We ran vdW-DF3-opt2 on WTlOBr4 [C2/m] and found that its volume is 26 Å³/atom.
When monoclinic Cd3MgTe3S [Cm] is calculated with PET-MAD-S 1.6 (machine-learned potential), the polycrystalline shear wave velocity is 1.695 km/s and the Debye temperature from elastic constants is 178.6 K.
When cubic RuCu2Ti intermetallic [F-43m] is calculated with PBEsol, the computed electronic band gap is 0.0 eV.
We ran r2SCAN+rVV10 on hexagonal yttrium nitride YN [P63/mmc] ([1-100]–[11-20] shear strain: +1.5%) and found that its computed electronic band gap is 1.1 eV. Measurements on unstrained YN (Fm-3m) find a band gap of 1.5 eV.
When TaIr [P4/mmm] is calculated with optB88-vdW, the enthalpy of formation is -0.6 eV/atom.
We ran mTASK on rhombohedral scandium indium yttrium nitride Sc2InYN4 [R3m] and found that its computed electronic band gap is 1.7 eV.
We ran rev-vdW-DF2 on tetragonal indium aluminum silicide InAlSi2 [P4/mmm] and found that its enthalpy of formation is 0.3 eV/atom.
We ran MACE-MPA-0 (machine-learned potential) on hexagonal calcium palladium aluminum germanide Ca3PdAl3Ge2 [P-62m] and found that its bulk modulus is 64 GPa.
When orthorhombic Hg2AgBSe2S2 [Pmn21] is calculated with LDA (remark: doubtful: it includes the strain energy of another functional's geometry), the enthalpy of formation is -0.2 eV/atom.
When ilmenite TiNiO3 [R-3] (uniaxially strained by -1.5% along [0001], zero transverse strain) is calculated with B3LYP (remark: not the ground state), the largest on-site spin moment is 1.707 μB, the strain energy is 2.085 meV atom⁻¹ and the uniaxial normal stress (compression negative) is -4.334 GPa. Experimentally, unstrained TiNiO3 (R-3) has an ordered moment of 2.3 μB (for Ni, neutron diffraction).
When monoclinic Pd3PtSn4 intermetallic [Pm] is calculated with HSE12s+SOC, the density of states N(E) averaged over approximately E_F ± 0.2 eV is 0.228 states/eV per atom.
We ran MEAM (force field) on TiAl3-type Pd3V ([100]–[001] shear strain: +4.5%) and found that its softest optical mode frequency at q = 0 (negative if unstable) is 144.3 cm-1.
When tetragonal vanadium antimonide VSb2 [I4/mcm] is calculated with r2SCAN (remark: without LO-TO splitting), the ω_max(Γ) is 237 cm-1.
When CrIr3 [Pm-3m] (+3% uniaxial strain along [111]) is calculated with optB86b-vdW, the computed electronic band gap is 0.0 eV.
We ran r2SCAN+rVV10 on trigonal copper gallium sulfide Cu2Ga2S5 [P-3m1] and found that its volume is 18 Å³/atom.
We ran BEEF-vdW on LaMoNAs [P4/nmm] and found that its enthalpy of formation is -0.6 eV/atom.